Calculated properties

compound; symmetry; case; functional; remark; result; measured
Zr₃CN; R3̄; -; GGA-PBEsol; -; N(E) within ~0.2 eV of EF 0.725 states/eV per atom; -
ZrTiN₂; P4/mmm; -0.5% [001] uniaxial strain; GGA-PBEsol; -; "N(E) within ~0.2 eV of EF 0.397 states/eV per atom; mean Fermi velocity ⟨vF⟩ 7.640 10⁵ m/s; E(ε) − E(0) 0.582 meV/atom; uniaxial stress (+ tensile, − compressive) -3.021 GPa"; -
Heusler NbRu₂Al; -; -; LAK; -; N(E) within ~0.2 eV of EF 0.022 states/eV per atom; -
TiNi₃; Pm3̄m; cell parameters taken from FeNi₃; revPBE; doubtful; N(E) within ~0.2 eV of EF 0.226 states/eV per atom; -
CoPb; Pm3̄m; cell parameters taken from CoSn; WC; -; "N(E) within ~0.2 eV of EF 1.044 states/eV per atom; mean Fermi velocity ⟨vF⟩ 2.777 10⁵ m/s; spin polarization near EF -57.01 %; largest on-site spin moment 0.600 μB"; -
Ta₅Nb; P2/m; under biaxial strain of +1.5% in the (001) plane; GGA-PBE; -; N(E) within ~0.2 eV of EF 1.350 states/eV per atom; -
RuNiSi₄; R3̄m; -; GGA-PBEsol; -; N(E) within ~0.2 eV of EF 0.348 states/eV per atom; -
LiDySe₂; R3̄m; -; GGA-PBEsol; -; "N(E) within ~0.2 eV of EF 1.397 states/eV per atom; mean Fermi velocity ⟨vF⟩ 0.545 10⁵ m/s; spin polarization near EF -98.56 %; largest on-site spin moment 4.799 μB"; -
Ba2CdGeO5; Pmm2; at 12 GPa; GGA-PBEsol; -; N(E) within ~0.2 eV of EF 0.156 states/eV per atom; -
Ca3TiCAs2; P-6m2; -; rSCAN; -; "N(E) within ~0.2 eV of EF 0.501 states/eV per atom; spin polarization near EF 7.09 %; largest on-site spin moment 0.757 μB"; -
ZrW₂TiSi₄; Pm; under biaxial strain of -1.5% in the (001) plane; r²SCAN; -; N(E) within ~0.2 eV of EF 0.632 states/eV per atom; -
PtCoOSe; R3m; [11̄00] axis strained by +2.25%, remaining dimensions unchanged; optB88-vdW; doubtful; N(E) within ~0.2 eV of EF 0.444 states/eV per atom; -
Ga₂Cu; P4/mmm; -; GGA-PBE; -; "N(E) within ~0.2 eV of EF 0.352 states/eV per atom; mean Fermi velocity ⟨vF⟩ 10.68 10⁵ m/s"; -
rock-salt HfN; -; -; rSCAN; -; "N(E) within ~0.2 eV of EF 0.299 states/eV per atom; mean Fermi velocity ⟨vF⟩ 11.04 10⁵ m/s"; -
VTaO₄; Cmmm; external pressure of 10 GPa; GGA-PBEsol; -; "N(E) within ~0.2 eV of EF 0.551 states/eV per atom; spin polarization near EF 86.37 %; largest on-site spin moment 1.608 μB"; -
half-Heusler IrMnSb; -; under biaxial strain of +1.5% in the (111) plane; GGA-PBE; -; "N(E) within ~0.2 eV of EF 0.593 states/eV per atom; mean Fermi velocity ⟨vF⟩ 4.195 10⁵ m/s; spin polarization near EF 20.62 %; largest on-site spin moment 3.981 μB; E(ε) − E(0) 4.812 meV/atom; avg. in-plane stress (+ = tension) 2.617 GPa"; -
AlNbZr2H6; Amm2; at 1.5 GPa; optB88-vdW; -; N(E) within ~0.2 eV of EF 0.299 states/eV per atom; -
Na2FeCoAs2; P-4m2; -; GGA-PBE; -; N(E) within ~0.2 eV of EF 0.457 states/eV per atom; -
NiAs-type CrTe; P6₃/mmc; -1% [112̄0] uniaxial strain; optB88-vdW; -; "N(E) within ~0.2 eV of EF 0.519 states/eV per atom; mean Fermi velocity ⟨vF⟩ 3.674 10⁵ m/s; spin polarization near EF 50.10 %; largest on-site spin moment 3.664 μB"; unstrained CrTe (NiAs type, P63/mmc): ordered moment 2.45 μB (for Cr)
WSiC2; P3m1; +1.5% shear strain between [11-20] and [1-100]; GGA-PBEsol; -; "N(E) within ~0.2 eV of EF 0.394 states/eV per atom; E(ε) − E(0) 0.876 meV/atom; shear stress 1.714 GPa"; -
NbReSe₂Te₂; P3m1; -; LDA; -; N(E) within ~0.2 eV of EF 0.796 states/eV per atom; -
2H-TaS₂; -; external pressure of 3 GPa; PBE+SOC; -; N(E) within ~0.2 eV of EF 0.726 states/eV per atom; -
PdNi₃GeSi₃; Pm; +2% [010] uniaxial strain; GGA-PBE; -; "N(E) within ~0.2 eV of EF 0.326 states/eV per atom; E(ε) − E(0) 0.461 meV/atom; uniaxial stress (+ tensile, − compressive) 0.829 GPa"; -
Si₄Ge₃C; P4̄3m; under biaxial strain of +1% in the (111) plane; GGA-PBE; doubtful; N(E) within ~0.2 eV of EF 0.051 states/eV per atom; -
RuNi₃Si₄; Pm; -; MS2; -; N(E) within ~0.2 eV of EF 0.206 states/eV per atom; -
La2AgZnSb4; P-4m2; -3% biaxial strain in the (001) plane; RPBE; -; "N(E) within ~0.2 eV of EF 0.234 states/eV per atom; E(ε) − E(0) 16.37 meV/atom; avg. in-plane stress (+ = tension) -3.271 GPa"; -
delafossite AuAlO₂; R3̄m; external pressure of 6 GPa; GGA-PBEsol; doubtful; N(E) within ~0.2 eV of EF 0.046 states/eV per atom; -
Ti₄Al₂CN; P3̄m1; -1.5% [11̄00] uniaxial strain; WC; -; N(E) within ~0.2 eV of EF 0.446 states/eV per atom; -
W2SiN; P4/mmm; on the lattice of Nb2SiN; TPSS; -; "N(E) within ~0.2 eV of EF 0.903 states/eV per atom; mean Fermi velocity ⟨vF⟩ 3.761 10⁵ m/s"; -
BiTiO₃; R3m; -; GGA-PBE; -; N(E) within ~0.2 eV of EF 0.590 states/eV per atom; -
PdPtTe₂; P3̄m1; external pressure of 2 GPa; GGA-PBE; -; N(E) within ~0.2 eV of EF 0.511 states/eV per atom; -
β-LiAl; -; -; GGA-PBE; -; "N(E) within ~0.2 eV of EF 0.173 states/eV per atom; mean Fermi velocity ⟨vF⟩ 5.640 10⁵ m/s"; -